Simulation summary

Calculations on KTlSiSe3 (C2/m) with DFT (r2SCAN) yield a reaction energy for release of solid selenium of 0.95 eV per Se atom and a mass of selenium liberated in step 1 relative to initial sample mass of 7.8 %.

With DFT (r2SCAN), we obtain for MoMnAs2 (Pmn21) a rigidity modulus of 81 GPa and a modulus of elasticity of 199 GPa.

Calculations on BaGaH5 (Pmn21) with DFT (r2SCAN) yield a magnetic moment per atom of 0.00 μB per atom.

Calculations on WC-type VN (#187) with DFT (r2SCAN) yield a compression modulus of 358 GPa. As measured, VN (B1, Fm-3m) has a bulk modulus of 268 GPa (film on MgO substrate, may not reflect bulk value).

Calculations on Ca₄Sb₂Te (#122) with r²SCAN+rVV10 yield a rigidity modulus of 27 GPa and a modulus of elasticity of 66 GPa.

Calculations on alpha-MnAs (P63/mmc) with DFT (r2SCAN) yield a crystal density of 6.21 g/cm^3, an E_hull (compound itself excluded from the hull) of -66 meV/atom, an E_coh of 3.50 eV per atom and a DOS(EF) of 0.40 per eV per atom. Experiment gives it a density of 6.18 g/cm³.

Calculations on Ag₈Se (#139) with derived from r²SCAN and from the RPA on formation and cohesion (on r²SCAN's orbitals) yield an abs(ΔEf(RPA) − ΔEf(DFT)) of 0.00 eV per atom.

Calculations on D022 TiAl₃ (#139) with DFT (r2SCAN) yield a magnetic moment per atom of 0.00 μB per atom.